Calculated properties

Compound; System; Functional; Remark; Result
Ga on Ru's site in amorphous Ru50Ti50; mean over sites; RPBE on r2SCAN geometries; "not checked against measurements; a learned potential made the glass; sites were chosen for an easy hop of the host's atom"; "binding energy to a neighbouring Ru vacancy (positive if they attract) -0.07 eV; barrier to hop into a neighbouring Ru vacancy 0.41 eV"
Sn on Ru's site in amorphous Ru80P20; mean over sites; r²SCAN; "not checked against measurements; a learned potential made the glass; sites were chosen for an easy hop of the host's atom"; binding energy to a neighbouring Ru vacancy (positive if they attract) 0.54 eV
Bi substituted at the Ru position in non-crystalline Ru70Ta30; averaged over sites; PBEsol on r2SCAN geometries; "not checked against measurements; a learned potential made the glass; only 1 site gave a value; sites were chosen for an easy hop of the host's atom"; "binding energy to a neighbouring Ru vacancy (positive if they attract) 0.81 eV; barrier to hop into a neighbouring Ru vacancy 0.33 eV"
Nb substituted at the Ru position in non-crystalline Ru46W28N26; averaged over sites; RPBE on r2SCAN geometries; "not checked against measurements; a learned potential made the glass; only 1 site gave a value; sites were chosen for an easy hop of the host's atom"; "binding energy to a neighbouring Ru vacancy (positive if they attract) 0.23 eV; activation energy of the vacancy hop relative to Ru's own (barrier difference less binding) -1.14 eV"
Mg substituted at the Ru position in non-crystalline Ru70Ta30; averaged over sites; RPBE on r2SCAN geometries; "not checked against measurements; a learned potential made the glass; only 1 site gave a value; sites were chosen for an easy hop of the host's atom"; "binding energy to a neighbouring Ru vacancy (positive if they attract) 0.29 eV; barrier to hop into a neighbouring Ru vacancy 0.10 eV"
Ge substituted at the Ru position in non-crystalline Ru50Ti50; averaged over sites; RPBE on r2SCAN geometries; "not checked against measurements; a learned potential made the glass; sites were chosen for an easy hop of the host's atom"; "binding energy to a neighbouring Ru vacancy (positive if they attract) 0.03 eV; barrier to hop into a neighbouring Ru vacancy 0.42 eV"